DFT results

| crystal | symmetry | system | theory | remark | result |
|---|---|---|---|---|---|
| monoclinic Pb$_2$TeO$_5$ | No. 12 | - | AK13 | - | hole eff. mass (directional harmonic avg.) 1.752 m₀ |
| monoclinic MgHg$_2$Se$_3$ | No. 8 | - | HSE06 | - | hole eff. mass (directional harmonic avg.) 0.198 m₀ |
| orthorhombic Li$_2$SnO$_3$ | No. 36 | - | PBEsol | - | hole eff. mass (directional harmonic avg.) 1.269 m₀ |
| rhombohedral MgCd$_3$STe$_3$ | No. 160 | - | SCAN+rVV10 | - | hole eff. mass (directional harmonic avg.) 0.239 m₀ |
| monoclinic ScTl$_5$S$_4$ | No. 12 | 2D sheet, N = 2 layers | r2SCAN+rVV10 | doubtful: the cells may differ in a second way, such as a distortion that only some of them made, so their differences needn't come from the stated change | hole eff. mass (directional harmonic avg.) 0.360 m₀ |
| monoclinic Ag$_2$HgSiOTe$_2$Se | No. 8 | - | PBEsol | doubtful: the gap is so narrow that the bands may be inverted | hole eff. mass (directional harmonic avg.) 0.314 m₀ |
| monoclinic AlS | No. 12 | - | TASK | - | hole eff. mass (directional harmonic avg.) 1.275 m₀ |
| monoclinic Bi$_3$SbSe$_4$Cl$_4$ | No. 8 | - | HSE06+D3(BJ) | - | hole eff. mass (directional harmonic avg.) 0.707 m₀; Voigt–Reuss–Hill shear modulus 12.25 GPa; E$_{Hill}$ 31.36 GPa; highest Gamma-point phonon wavenumber of the calculated cell 217.0 1/cm; Poisson's ratio from the Hill-averaged bulk and shear moduli 0.280 |